We ran HSE06 on r2SCAN geometries on a Zn atom (bonded to 4 O; 3.09 Å from the defect) at interstitial H (charge -1; as a hydroxyl; nearest metals Ga at 2.4 Å, Ga at 2.4 Å, Zn at 2.6 Å, Zn at 3.1 Å and Zn at 3.1 Å) in amorphous InGaZnO4 (remark: such values missed their lab check; a learned potential made the glass; metals trap two of the electrons, and in HSE06 such forms are almost never as stable as charge +1; includes a lasting rearrangement of the glass) and found that its ⁶⁷Zn quadrupolar coupling constant C_Q is -8.9 MHz.

When a Zn atom (bonded to 4 O; 3.16 Å from the defect) at an O vacancy (charge +2; the missing O was bonded to 2 In and 2 Zn; nearest metals Zn at 1.7 Å, In at 2.6 Å, Ga at 3.0 Å, Zn at 3.1 Å and Zn at 3.2 Å) in amorphous mixed oxide of indium, gallium and zinc in the atomic proportions 1:1:2 is calculated with r2SCAN (remark: such values missed their lab check; a learned potential made the glass; includes a lasting rearrangement of the glass), the ⁶⁷Zn quadrupolar coupling constant C_Q is -15.0 MHz and the electric-field-gradient (EFG) asymmetry η is 0.83.

When a Zn atom (bonded to 4 O at 1.89 to 2.16 Å) in amorphous gallium-zinc oxide (1:2 Ga:Zn) (sample 1, generated by quenching, no defect introduced) is calculated with LAK on r2SCAN geometries (remark: such values missed their lab check; a learned potential made the glass), the ⁶⁷Zn quadrupolar coupling constant C_Q is -16.9 MHz.

We ran r2SCAN on a Zn atom (bonded to 4 O at 1.90 to 2.18 Å) in amorphous In-Ga-Zn oxide (In:Ga:Zn = 2:2:1) (defect-free, quenched sample 5) (remark: such values missed their lab check; a learned potential made the glass) and found that its ⁶⁷Zn quadrupolar coupling constant C_Q is -20.1 MHz and its electric-field-gradient (EFG) asymmetry η is 0.47.